Compound	Space group	System	Functional	Remark	Result
aminated monoclinic HfO2(001), with 3.8 bridging NH2 and 3.8 bridging OH per nm²	-	surface Hf atom (bonded to 6 O and N, and to F of the adsorbate; 1.6 Å below the adsorbate-free surface's top heavy atom) beside intact adsorbed MoF6, coverage 0.95 per nm²	HSE06 ΔSCF on r2SCAN+rVV10 geometries	its lab check passed, but had no case like this; the surface is metastable, as it has a lower form; its calibration, in a metal, may not carry over; at best metastable, as a reacted form is lower; less sure for a transition metal in a compound	core-level Hf 4f7/2 binding energy (from the vacuum level of the adsorbate-free surface, calibrated to one measured line) 21.22 eV
AlN(0001) with 75% F coverage relative to the top-layer Al sites	-	surface Al atom (bonded to 3 N, and to C of the adsorbate; 1.6 Å below the adsorbate-free surface's top heavy atom) beside reacted InMe3 (split into C2H6In (on Al and F) and CH3 (on Al)), areal coverage of 1.00 per square nanometer	r2SCAN+rVV10	the slab has an unscreened polarization field; other products may be lower	shortest bond length Al-N 1.93 Å; longest bond length Al-N 1.94 Å; bond length Al-C (to the adsorbate) 1.96 Å
α-cristobalite SiO2(101) with 4.9 single silanols per nm²	-	C atom (in C6H18N3Zr; bonded to 3 H and N; one of 6 alike) of the adsorbed product of the step O-H* + Zr(NMe2)4 → O-Zr(NMe2)3* + HNMe2, coverage 0.61 per nm²	PBEsol ΔSCF on r2SCAN+rVV10 geometries	not checked against measurements; the product may have lower forms	core-level C 1s binding-energy shift (relative to C bonded to 3 H and N in gaseous Zr(NMe2)4, a mean over 8 such atoms) -0.25 eV
ZrB2	P6/mmm	In on B's site	RPBE on r2SCAN geometries	not checked against measurements; may not be converged with the cell's size	solution energy (against bulk In and bulk B) 6.78 eV